Computed values

## GaAlB2P4 (Amm2)
optB86b-vdW results
atomic volume: 15.8 Å³ per atom

## Ce6IrO12 (R-3)
HSE06 results
highest spin moment of any atom: 0.481 μB